Task: estimate the r²SCAN result for Hf3InO (space group Cmcm) (+1.5% biaxial strain in the (001) plane).
Answer: density of electronic states g(E) within roughly 0.2 eV on either side of the Fermi level 0.453 states/eV per atom, energy difference ΔE with respect to the unstrained lattice 6.043 meV/atom and mean biaxial stress (tension positive) 3.552 GPa

Q: What does r2SCAN+D3(BJ) give for PtNO<sub>2</sub>F<sub>6</sub> (space group Cmmm)?
A: The density of electronic states g(E) within roughly 0.2 eV on either side of the Fermi level is 0.548 states/eV per atom, the spin polarization near the Fermi level is -94.28 % and the max. atomic spin moment m<sub>s</sub> is 0.478 μ_B.

Task: estimate the rev-vdW-DF2 result for TaW<sub>2</sub>S<sub>6</sub> (space group Cm) (uniaxial [010] strain of +1.6%, laterally clamped).
Answer: density of electronic states g(E) within roughly 0.2 eV on either side of the Fermi level 0.313 states/eV per atom, energy difference ΔE with respect to the unstrained lattice 2.919 meV/atom and σ (uniaxial, tension positive) 3.388 GPa

Q: What does HISS+SOC give for 2Ha-tantalum(IV) selenide (uniaxial strain ∥ [11-20]: -1%)?
A: The density of electronic states g(E) within roughly 0.2 eV on either side of the Fermi level is 0.448 states/eV per atom.